Formula & Symmetry & Method & Result \\
\hline
Co2FeGa & P4/mmm & r2SCAN & mean Bader basin volume (Co) 11.9 Å³; mean Bader basin volume (Fe) 10.7 Å³; mean Bader basin volume (Ga) 12.0 Å³ \\
CoRh4Ir5 & P4/mmm & r2SCAN & mean Bader basin volume (Co) 9.5 Å³; mean Bader basin volume (Rh) 13.0 Å³; mean Bader basin volume (Ir) 15.1 Å³ \\
BaCaSe2 & P63/mmc & r²SCAN+rVV10 & mean Bader basin volume (Ba) 28.2 Å³; mean Bader basin volume (Ca) 14.3 Å³; mean Bader basin volume (Se) 39.5 Å³ \\
Ca2AuSi & P21/m & r2SCAN & mean Bader basin volume (Ca) 15.2 Å³; mean Bader basin volume (Au) 36.1 Å³; mean Bader basin volume (Si) 33.4 Å³ \\